First-principles data

TiPt5P (P4/mmm) by PBEsol => density of states within about 0.2 eV of the Fermi energy 0.610 states/eV per atom
Cd6Se2TeS3 (P1) by PBEsol+D3(BJ) (remark: doubtful: it includes the strain energy of another functional's geometry) => enthalpy of formation -0.52 eV per atom
Sn4SeTe3 (P4/mmm) by r²SCAN => crystal density 6.244 g cm⁻³, mean nearest-neighbour distance 3.101 angstrom, unit-cell parameter a 4.450 angstrom, length of lattice vector c 12.58 angstrom, average nearest-neighbor distance at the 6-coordinate Sn site 3.146 angstrom
Mg2Pt6B (magnesium platinum boride) (Fm-3m) by PET-MAD-S 1.6 (machine-learned potential) => average volume per atom 14.8 Å^3/atom